orthorhombic titanium molybdenum ruthenium carbide TiMo2RuC2 (Imm2, No. 44) was studied in rev-vdW-DF2, where its DOS near E_F (about ±0.4 eV) equals 0.552 states/eV per atom. orthorhombic zinc cadmium sulfide ZnCdS2 (Pmmm, No. 47) (3:3 superlattice) was studied in DFT (PBE), where its DOS near E_F (about ±0.4 eV) equals 0.094 states/eV per atom.